With r2SCAN+rVV10, we obtain for iodoethane adsorbed on a-Si3N4 with an areal density of 4.3 per nm² for NH2 and 4.3 per nm² for NH (1.16 nm² cell) (remark: one patch of a glass that a learned potential made; the slab has a lower form) a Δμ per cell on adsorption (positive for positive end outward) of -0.37 e Å, a ZPE correction to E_ads of 0.02 eV and an entropy change upon adsorption within the harmonic approximation, T = 250 °C, p = 1 bar of -160 J/(mol K).
With r2SCAN+rVV10, we obtain for Hf(NO3)4 adsorbed on methylated amorphous SiO2 as a model for SiOCH, with 2.8 Si–CH3 nm⁻² and 1.4 OH nm⁻² (1.45 nm² cell) (remark: one patch of a glass that a learned potential made; the slab may have a lower form) a Δμ per cell on adsorption (positive for positive end outward) of -0.47 e Å, a ZPE correction to E_ads of 0.07 eV and an entropy change upon adsorption within the harmonic approximation, T = 250 °C, p = 1 bar of -221 J/(mol K).
Calculations on benzoic acid adsorbed on bare Cu(111) (0.88 nm² cell) with r2SCAN+rVV10 yield a Δμ per cell on adsorption (positive for positive end outward) of 0.44 e Å, a Δφ on adsorption of -0.89 eV, a ZPE correction to E_ads of -0.01 eV and an entropy change upon adsorption within the harmonic approximation, T = 250 °C, p = 1 bar of -171 J/(mol K).
With r2SCAN+rVV10, we obtain for bis(2,4-dimethylpentadienyl)ruthenium adsorbed on amorphous HfO2 with 6.7 OH per nm² (1.19 nm² cell) (remark: one patch of a glass that a learned potential made) a Δμ per cell on adsorption (positive for positive end outward) of 0.19 e Å, a ZPE correction to E_ads of 0.04 eV and an entropy change upon adsorption within the harmonic approximation, T = 250 °C, p = 1 bar of -190 J/(mol K).